When a surface Ir atom (bonded to 9 Ir, and to C and 2 Co of the adsorbate; level with the adsorbate-free surface's top heavy atom) beside reacted dicobalt hexacarbonyl tert-butylacetylene (split into C10H9Co2O4 (on Ir), 2 × CO (on Ir) and H (on Ir)) on bare Ir(111) (coverage 0.63 per nm²) is calculated with r2SCAN ΔSCF on r2SCAN+rVV10 geometries (remark: its lab check passed, but had no case like this; other products may be lower), the Ir 4f7/2 core-level binding energy relative to E_F (calibrated against one experimental peak) is 60.85 eV, the Ir 4f7/2 chemical shift referenced to the substrate's own Ir 4f7/2 line is 0.04 eV, the Ir 4f7/2 core-level shift excluding final-state screening, relative to the same line of the substrate is -0.10 eV and the Ir 4f7/2 core-level shift from the substrate line (final-state part only) is 0.14 eV.